DFT results

With DFT (PBEsol), we obtain for trigonal Zn$_{2}$CdSe$_{2}$Te (P3m1) (remark: without LO-TO splitting) a highest phonon wavenumber at q = 0 (without LO–TO splitting) of 224 cm-1.

With SevenNet-0 (machine-learned potential), we obtain for W$_\text{Ti}$ in tetragonal AlTiLaGe$_{2}$ (I-4m2) (substitution level 1/5) a substitutional energy of 1.4 eV.

Calculations on a (110) slab of tetragonal ordered Hf$_{0.25}$Zr$_{0.25}$Ti$_{0.5}$N (P4mm) (slab thickness = 11.0 Å) with DFT (r2SCAN) yield a surface energy of 1.4 J m-2.

Calculations on Ge$_\text{Si}$ in andalusite (Al$_{2}$SiO$_{5}$) (substitution level 1/4) with MS2 (remark: doubtful: it includes the strain energy of another functional's geometry) yield a substitutional energy of 3.2 eV.

Calculations on a (11-20) slab of hexagonal GaHf$_{4}$GeC$_{2}$ (P-6m2) (slab thickness = 6.5 Å) with DFT (PBEsol) yield a surface energy of 2.4 J m-2.

With optB88-vdW, we obtain for Li$_\text{Mo}$ in molybdenite (MoS$_{2}$) (P6$_{3}$/mmc) (substitution level 1/8) (remark: doubtful) a total spin magnetic moment of the cell of 1.093 Bohr magnetons.

Calculations on the (110) surface of NbW4 (C2/m) (4.2 Å film) with hybrid DFT (HSE06) (remark: doubtful: it includes the strain energy of another functional's geometry) yield a surface energy of 3.7 J m-2.

With hybrid DFT (HSE06), we obtain for a (001) slab of orthorhombic ZrKF$_{5}$ (Immm) (slab thickness = 4.6 Å) a calculated direct gap E$_{g}$,dir of 8.033 eV.

With DFT (PBEsol), we obtain for a (110) slab of orthorhombic CuY$_{2}$O$_{4}$ (Cmce) (slab thickness = 7.4 Å) a calculated energy band gap of 0.0 eV.

Calculations on Li$_\text{i}$[0] in triclinic V$_{5}$O$_{12}$ (P1) (34-atom supercell) with SCAN+rVV10 yield a total spin magnetic moment of the cell of 2.999 Bohr magnetons and a maximum atom-resolved spin moment of 0.962 Bohr magnetons.

Calculations on tetragonal In$_{2}$Sc$_{3}$Y$_{2}$N$_{7}$ (I4mm) with DFT (PBEsol) yield an E$_{f}$ of -1.3 eV atom⁻¹.

Calculations on monoclinic Cu$_{3}$BeSe$_{2}$Te$_{2}$ (C2) with DFT (r2SCAN) yield a Be–neighbour distance averaged over the 4 closest atoms of 2.327 angstrom and a Cu–neighbour distance averaged over the 4 closest atoms of 2.454 angstrom.

With DFT (PBEsol), we obtain for O$_\text{N}$ in hexagonal InZr$_{3}$N$_{2}$ (P6$_{3}$/mmc) (substitution level 1/12) an average DOS within approximately ±0.4 eV of the Fermi level of 0.453 states/eV per atom.

With DFT (r2SCAN), we obtain for orthorhombic MoNbW$_{6}$Ta$_{2}$ (Amm2) a B$_{0}$ of 275 GPa.

Calculations on Ru$_\text{Fe}$ in tetragonal FeMnSi$_{2}$ (P4/mmm) (substitution level 1/8) with DFT (r2SCAN) yield a substitutional energy of -0.5 eV.

With DFT (r2SCAN), we obtain for Fe$_\text{Pd}$ in delafossite CoPdO$_{2}$ (substitution level 1/7) (remark: doubtful: the run may have ended in a false, metastable or unconverged electronic or spin state) a substitutional energy of -0.4 eV.